monoclinic GaAlO₃(010) slab (No. 9), slab thickness = 11.2 Å | DFT-PBE (remark: doubtful: it includes the strain energy of another functional's geometry) | surface energy 1.09 J/m²
tetragonal Fe₂Ni(110) slab (No. 139), slab thickness = 6.9 Å | DFT-PBEsol | surface energy 2.77 J/m²
antifluorite dipotassium oxide(110) slab, slab thickness = 9.0 Å | MACE-MPA-0 (machine-learned potential) | surface energy 0.29 J/m²
orthorhombic ordered PdGe₀.₅Si₀.₅(010) slab (No. 26), slab thickness = 18.5 Å | DFT-PBEsol | surface energy 1.77 J/m²
orthorhombic FeCoB₂(010) slab (No. 38), slab thickness = 7.2 Å | SevenNet-0 (machine-learned potential) | surface energy 2.43 J/m²
half-Heusler ScAuSn(110) slab, slab thickness = 9.1 Å | DFT-PBEsol | surface energy 1.45 J/m²
tetragonal YVRu₂(110) slab (No. 123), slab thickness = 4.4 Å | DFT-PBE (remark: doubtful: it includes the strain energy of another functional's geometry) | surface energy 1.47 J/m²
orthorhombic MgCdZn₂O₄(010) slab (No. 38), slab thickness = 8.0 Å | revPBE (remark: doubtful: it includes the strain energy of another functional's geometry) | surface energy 1.61 J/m²
trigonal Ga₂AlAsSb₂(112̄0) slab (No. 156), slab thickness = 6.4 Å | DFT-PBEsol | surface energy 0.61 J/m²
orthorhombic ordered W₀.₅Mo₀.₅Si₂(010) slab (No. 65), slab thickness = 15.7 Å | PET-OMat-S (machine-learned potential) | surface energy 2.19 J/m²
Cd2ZnSTe2 (Imm2), (010) surface, 4.3 Å film | MACE-MPA-0 (machine-learned potential) | surface energy 0.16 J/m²
orthorhombic PtSi (Pnma), (100) surface, 5.7 Å film | RPBE (remark: doubtful: it includes the strain energy of another functional's geometry) | surface energy 1.37 J/m²
orthorhombic RbAuS(100) slab (No. 63), slab thickness = 13.2 Å | SevenNet-l3i5 (machine-learned potential) | surface energy 0.12 J/m²
tetragonal InLiO(110) slab (No. 123), slab thickness = 8.3 Å | DFT-PBE (remark: doubtful: it includes the strain energy of another functional's geometry) | surface energy 0.26 J/m²
trigonal CoNiAs₂(112̄0) slab (No. 164), slab thickness = 7.2 Å | vdW-DF-C09 (remark: doubtful: it includes the strain energy of another functional's geometry) | surface energy 1.49 J/m²
Sn3PtTe8 (P-3m1), (10-10) surface, 7.4 Å film | DFT-r2SCAN (remark: doubtful: it includes the strain energy of another functional's geometry) | surface energy 0.31 J/m²
ZnZrO3 (R3c), (11-20) surface, 7.9 Å film | rigid-ion Morse (force field) | surface energy 2.17 J/m²
tetragonal ordered Sn₀.₅Si₀.₅O₂(100) slab (No. 113), slab thickness = 4.5 Å | PET-MAD-S 1.6 (machine-learned potential) | surface energy 0.58 J/m²
orthorhombic TiRuO₄(100) slab (No. 65), slab thickness = 9.7 Å | DFT-PBEsol | surface energy 1.17 J/m²
Mg3ZnO4 (R-3m), (11-20) surface, 7.5 Å film | rigid-ion Morse (force field) | surface energy 2.00 J/m²
B2 PdCu(110) slab (No. 221), slab thickness = 6.4 Å | DFT (LDA) | surface energy 2.16 J/m²
monoclinic ordered TaAs₁.₅P₀.₅(010) slab (No. 8), slab thickness = 10.0 Å | MACE-MPA-0+D3(BJ) (machine-learned potential) | surface energy 2.17 J/m²
GaN (gallium nitride), (101̄0) facet, slab thickness = 11.0 Å | DFT (LDA) (remark: doubtful: it includes the strain energy of another functional's geometry) | surface energy 1.92 J/m²
FeB-type hafnium monosilicide(100) slab (No. 62), slab thickness = 13.8 Å | MACE-MPA-0 (machine-learned potential) | surface energy 2.28 J/m²
orthorhombic ordered Ge₀.₅Si₀.₅O₂(010) slab (No. 65), slab thickness = 6.1 Å | PBE+D3 (remark: doubtful: it includes the strain energy of another functional's geometry) | surface energy 0.99 J/m²
stishovite (silica), (001) facet, slab thickness = 4.0 Å | PW91 (remark: doubtful: it includes the strain energy of another functional's geometry) | surface energy 2.85 J/m² [experiment: SiO2 (phase not stated): mean surface energy 0.287 J/m² (surface free energy in vacuo)]
La4N2S3 (Pnnm), (100) surface, 10.2 Å film | PET-OMat-S (machine-learned potential) (remark: doubtful: the cells may differ in a second way, such as a distortion that only some of them made, so their differences needn't come from the stated change) | surface energy 0.86 J/m²
tetragonal LaNiBN(100) slab (No. 129), slab thickness = 7.5 Å | DFT-PBE | surface energy 1.50 J/m²
LiMg2 (P-3m1), (10-10) surface, 8.2 Å film | DFT-PBE (remark: doubtful: it includes the strain energy of another functional's geometry) | surface energy 0.67 J/m²
Ag (silver), (111) facet, slab thickness = 7.0 Å | PET-OMAD-S (machine-learned potential) | surface energy 1.00 J/m² [experiment: Ag (Fm-3m): mean surface energy 1.14 J/m²]
6H-ZnS (P63mc), (10-10) surface, 10.9 Å film | DFT-PBEsol | surface energy 0.88 J/m²
rock-salt lutetium bismuthide(001) slab, slab thickness = 9.2 Å | DFT-r2SCAN (remark: doubtful: it includes the strain energy of another functional's geometry) | surface energy 0.53 J/m²